Q: What does HSE06 on r2SCAN geometries give for a Ga atom (bonded to 4 O; 3.99 Å from the defect) at an O vacancy holding two H (charge 0; as two H on metals; the missing O was bonded to 1 In, 1 Ga and 2 Zn; nearest metals Zn at 1.7 Å, Ga at 1.9 Å, Zn at 2.3 Å, In at 2.4 Å and Zn at 3.5 Å) in amorphous phase of In-Ga-Zn-O with 1:3:2 cation stoichiometry (remark: such values missed their lab check; a learned potential made the glass)?
A: The ⁷¹Ga quadrupole coupling constant (C_Q) is 19.4 MHz.

Q: What does LAK on r2SCAN geometries give for a Ga atom (neighbours O at 1.82, 1.84, 1.86 and 1.87 Å; nearest metal Zn at 2.98 Å; 1.94 Å from the defect) at an O vacancy (charge +2; the missing O was bonded to 1 In and 2 Ga; nearest metals Ga at 1.9 Å, Ga at 2.2 Å, In at 2.3 Å, Zn at 2.8 Å and Zn at 2.9 Å) in InGaZnO₄ in the amorphous state (remark: such values missed their lab check; a learned potential made the glass; the sign means little, as η is near 1)?
A: The ⁷¹Ga quadrupole coupling constant (C_Q) is 10.4 MHz and the EFG tensor asymmetry is 0.96.

Q: What does LAK on r2SCAN geometries give for a Ga atom (bonded to 4 O; 3.29 Å from the defect) at an O vacancy holding one H (charge -1; as H on metal; the missing O was bonded to 3 Ga; nearest metals Ga at 1.4 Å, Ga at 1.6 Å, Ga at 2.2 Å, Ga at 3.4 Å and Zn at 3.4 Å) in amorphous gallium zinc oxide with an atomic Ga:Zn ratio of 2:1 (remark: such values missed their lab check; a learned potential made the glass; metals trap two of the electrons, and in HSE06 such forms are almost never as stable as charge +1)?
A: The ⁷¹Ga quadrupole coupling constant (C_Q) is -12.4 MHz.

Task: estimate the r²SCAN result for a Ga atom (bonded to 5 O; 3.24 Å from the defect) at an O vacancy holding one H (charge -1; as H on metal; the missing O was bonded to 4 Ga; nearest metals Ga at 1.2 Å, Ga at 1.5 Å, Ga at 3.2 Å, Ga at 3.4 Å and Ga at 3.4 Å) in Ga₂O₃ in the amorphous state (remark: such values missed their lab check; a learned potential made the glass; metals trap two of the electrons, and in HSE06 such forms are almost never as stable as charge +1).
Answer: ⁷¹Ga quadrupole coupling constant (C_Q) 18.8 MHz and EFG tensor asymmetry 0.19

Task: estimate the LAK on r2SCAN geometries result for a Ga atom (bonded to 5 O; 3.98 Å from the defect) at an O vacancy holding two H (charge +2; as one H on metal and a hydroxyl; the missing O was bonded to 3 In; nearest metals In at 2.0 Å, In at 2.2 Å, In at 2.2 Å, Ga at 3.0 Å and Zn at 3.1 Å) in amorphous In-Ga-Zn oxide (In:Ga:Zn = 4:2:3) (remark: such values missed their lab check; a learned potential made the glass).
Answer: ⁷¹Ga quadrupole coupling constant (C_Q) 15.5 MHz

Q: What does HSE06 on r2SCAN geometries give for a Ga atom (bonded to 4 O; 2.71 Å from the defect) at interstitial H (charge +1; as a hydroxyl; nearest metals Zn at 2.4 Å, In at 2.6 Å, Zn at 2.6 Å, Ga at 2.7 Å and In at 2.8 Å) in amorphous phase of In-Ga-Zn-O with 2:1:1 cation stoichiometry (remark: such values missed their lab check; a learned potential made the glass; includes a lasting rearrangement of the glass; the sign means little, as η is near 1)?
A: The ⁷¹Ga quadrupole coupling constant (C_Q) is -10.0 MHz.

Q: What does LAK on r2SCAN geometries give for a Ga atom (bonded to 5 O; 3.53 Å from the defect) at interstitial H (charge -1; as H on metal; nearest metals In at 1.8 Å, Ga at 2.2 Å, Ga at 2.7 Å, Zn at 3.1 Å and In at 3.1 Å) in amorphous phase of In-Ga-Zn-O with 1:2:1 cation stoichiometry (remark: such values missed their lab check; a learned potential made the glass; usually not the lowest form at this charge)?
A: The ⁷¹Ga quadrupole coupling constant (C_Q) is 12.7 MHz.

Task: estimate the HSE06 on r2SCAN geometries result for a Ga atom (bonded to 4 O; 3.29 Å from the defect) at interstitial H (charge -1; as H on metal; nearest metals Ga at 1.8 Å, In at 1.8 Å, In at 2.9 Å, Ga at 3.0 Å and Ga at 3.3 Å) in amorphous In-Ga oxide (In:Ga = 2:1) (remark: such values missed their lab check; a learned potential made the glass; usually not the lowest form at this charge).
Answer: ⁷¹Ga quadrupole coupling constant (C_Q) 23.2 MHz

Q: What does LAK on r2SCAN geometries give for a Ga atom (bonded to 4 O; 3.57 Å from the defect) at an O vacancy (charge 0; the missing O was bonded to 2 Ga and 2 Zn; nearest metals Ga at 1.6 Å, Ga at 1.7 Å, Zn at 2.6 Å, Zn at 2.8 Å and Zn at 3.3 Å) in amorphous gallium zinc oxide with an atomic Ga:Zn ratio of 1:2 (remark: such values missed their lab check; a learned potential made the glass; includes a lasting rearrangement of the glass)?
A: The ⁷¹Ga quadrupole coupling constant (C_Q) is 18.2 MHz.

Task: estimate the LAK on r2SCAN geometries result for a Ga atom (bonded to 4 O; 3.41 Å from the defect) at an O vacancy (charge 0; the missing O was bonded to 4 In; nearest metals In at 1.7 Å, In at 2.3 Å, In at 2.6 Å, In at 2.7 Å and Ga at 3.4 Å) in amorphous phase of In-Ga-Zn-O with 10:1:1 cation stoichiometry (remark: such values missed their lab check; a learned potential made the glass; it may ionize in a larger cell).
Answer: ⁷¹Ga quadrupole coupling constant (C_Q) 10.0 MHz

Q: What does r²SCAN give for a Ga atom (with a share of the trapped electrons; neighbours O at 1.86, 1.92 and 1.96 Å; nearest metal Zn at 2.57 Å; 1.54 Å from the defect) at an O vacancy (charge 0; the missing O was bonded to 1 Ga and 2 Zn; nearest metals Ga at 1.5 Å, Zn at 1.6 Å, Zn at 2.0 Å, Zn at 3.5 Å and Zn at 3.6 Å) in amorphous In-Ga-Zn oxide (In:Ga:Zn = 1:1:2) (remark: such values missed their lab check; a learned potential made the glass)?
A: The ⁷¹Ga quadrupole coupling constant (C_Q) is -20.7 MHz and the EFG tensor asymmetry is 0.49.

Q: What does HSE06 on r2SCAN geometries give for a Ga atom (bonded to 4 O; 3.63 Å from the defect) at interstitial H (charge -1; as a hydroxyl; nearest metals Ga at 2.4 Å, Zn at 2.4 Å, Zn at 2.7 Å, Zn at 3.1 Å and Zn at 3.2 Å) in amorphous Ga-Zn oxide (Ga:Zn = 1:1) (remark: such values missed their lab check; a learned potential made the glass; metals trap two of the electrons, and in HSE06 such forms are almost never as stable as charge +1; includes a lasting rearrangement of the glass)?
A: The ⁷¹Ga quadrupole coupling constant (C_Q) is 17.0 MHz.

Task: estimate the r2SCAN with semicore states result for a Ga atom (bonded to 4 O at 1.83 to 1.98 Å) in amorphous phase of In-Ga-Zn-O with 4:1:1 cation stoichiometry (undefected host, quenched structure no. 4) (remark: such values missed their lab check; a learned potential made the glass).
Answer: ⁷¹Ga quadrupole coupling constant (C_Q) -27.2 MHz

Task: estimate the HSE06 on r2SCAN geometries result for a Ga atom (bonded to 4 O; 2.51 Å from the defect) at interstitial H (charge -1; as a hydroxyl; nearest metals Ga at 2.5 Å, In at 2.7 Å, Ga at 3.2 Å, In at 3.2 Å and Ga at 3.5 Å) in amorphous phase of In-Ga-Zn-O with 2:2:1 cation stoichiometry (remark: such values missed their lab check; a learned potential made the glass; it may ionize in a larger cell; metals trap two of the electrons, and in HSE06 such forms are almost never as stable as charge +1; includes a lasting rearrangement of the glass).
Answer: ⁷¹Ga quadrupole coupling constant (C_Q) 18.6 MHz

Task: estimate the r²SCAN result for a Ga atom (bonded to 4 O; 3.51 Å from the defect) at interstitial H (charge +1; as a hydroxyl; nearest metals Ga at 2.3 Å, In at 2.5 Å, In at 2.5 Å, Ga at 2.7 Å and Ga at 2.9 Å) in amorphous indium gallium oxide with an atomic In:Ga ratio of 1:2 (remark: such values missed their lab check; a learned potential made the glass).
Answer: ⁷¹Ga quadrupole coupling constant (C_Q) -20.6 MHz and EFG tensor asymmetry 0.75

Task: estimate the r²SCAN result for a Ga atom (bonded to 4 O; 3.42 Å from the defect) at an O vacancy holding two H (charge +2; as one H on metal and a hydroxyl; the missing O was bonded to 1 In, 1 Ga and 2 Zn; nearest metals Zn at 1.7 Å, Ga at 2.0 Å, Zn at 2.1 Å, In at 3.0 Å and Ga at 3.4 Å) in amorphous phase of In-Ga-Zn-O with 3:1:2 cation stoichiometry (remark: such values missed their lab check; a learned potential made the glass; includes a lasting rearrangement of the glass).
Answer: ⁷¹Ga quadrupole coupling constant (C_Q) -14.2 MHz and EFG tensor asymmetry 0.59